Simulation summary

[PBEsol] Si: the Si(001) surface with 3 Ge added, structure 7c0ff1: energy from the start = -0.96 eV
[DFT (PBEsol)] cubic LaB6 (lanthanum hexaboride) (space group Pm-3m): density = 4.80 g/cm³, states at Fermi level = 0.12 per eV per atom [expt.: density = 4.73 g/cm³]
[DFT (r2SCAN)] tetragonal Gd2Cu3Sn6 (space group I4mm) (remark: the magnetic order is undecided): largest atomic moment = 7.16 μB, magnetisation = 0.01 T, size of the spin polarisation at Fermi level = 2 %, lead of parallel spins over the best other order = -8 meV per magnetic atom
[DFT (r2SCAN)] triclinic RbVO2(IO3)2 (space group P-1): electronic permittivity by r2SCAN = 3.51
[an independent-particle absorption spectrum (r²SCAN+rVV10, shifted to HSE06's gap)] triclinic Cd2(PO4)(OH) (space group P-1), gap: HSE06, wavelength: 589, thickness: 500: calculated height of the onset of absorption above the band gap = 0.71 eV, spread of the onset of absorption between polarisations = 0.55 eV, absorption coefficient at 589 nm = 0.00 per μm, limiting solar efficiency of a film 500 nm thick = 0.0 %, refractive index at 589 nm = 1.72, birefringence at 589 nm = 0.040
[DFT (r2SCAN)] orthorhombic RhGeAs (space group Pmn21): net moment = 0.00 μB per atom
[DD-r²SCANH with spin-orbit coupling] trigonal CuScSe2 (space group P3m1): excess of the least direct gap over the band gap by DD-r2SCANH = 0.59 eV
[DFT (r2SCAN)] tetragonal BaNd2CoS5 (space group I4/mcm) (remark: 4f levels left out): calculated band gap = 0.54 eV
[DFT (r2SCAN)] rhombohedral Si2O(PO4)2 (space group R-3m): net moment = 0.00 μB per atom
[DFT (r2SCAN)] trigonal BaZrTeO6 (space group P312): density = 5.15 g/cm³, energy above competing phases = 14 meV/atom, cohesive energy = 5.54 eV/atom
[DFT (r2SCAN)] Ba2VN3 (space group Cmce): density = 5.51 g/cm³, energy above competing phases = -183 meV/atom, cohesive energy = 5.15 eV/atom
[DFT (r2SCAN)] RhCuSn (space group P63/mmc): density = 10.42 g/cm³, energy above competing phases = 153 meV/atom, cohesive energy = 4.37 eV/atom, states at Fermi level = 0.36 per eV per atom